Computed values

- CrNiB in No. 63, spin-unpolarized: r2SCAN meta-GGA formation energy from the elements -0.20 eV/atom